Calculated properties

When the neutral point defect V_Cd in CdSTe3Zn3 (space group No. 25) (32-atom supercell) is calculated with HSE, the theoretical largest eigenvalue gap in the neighborhood of the Fermi level is 1.282 eV and the theoretical E_LUMO − E_HOMO is 0.000 eV.
We ran r²SCAN+SOC on the (100) surface plane of BaIrP2Rh (space group No. 119) (7.8 Å thick film) (remark: doubtful: it includes the strain energy of another functional's geometry) and found that its surface energy σ is 0.95 J/m².
When a neutral Cr vacancy in Cs2NaCrF6 (space group Fm-3m) (40-atom cell, from the pure elements) is calculated with r²SCAN (remark: doubtful: the run may have ended in a false, metastable or unconverged electronic or spin state), the defect formation energy is 12.53 eV.
We ran N12 on the point defect Ta_Ti in Ga2TiZr2 (space group No. 12) (1 of 7 replaced) (remark: doubtful: it includes the strain energy of another functional's geometry) and found that its energy of substitution is 0.47 eV.
When a neutral In vacancy (site 1 of 3) in Sc2RhIn8 (space group P4/mmm) (33-atom cell) is calculated with BLYP, the density of states N(E) averaged over approximately E_F ± 0.4 eV is 0.403 states/eV per atom.
We ran r²SCAN on Cu2HfIn2Pd2Zr (space group No. 115) and found that its density of states N(E) averaged over approximately E_F ± 0.4 eV is 0.393 states/eV per atom and its alloy formation enthalpy from the F-43m parent compounds ZrPdCuIn and HfPdCuIn is -1.033 meV atom⁻¹.
When a (010) slab of Co2Ge3 (thickness ≈ 10 Å, Si substituted for the outermost Ge) is calculated with r²SCAN, the electron work function is 4.71 eV.
We ran r²SCAN on Ir substituting for Mo (site 2 of 2) in α-NiMoO4 (space group C2/m) (1 in 4) (remark: doubtful) and found that its total spin moment m_s of the cell is 11 μB.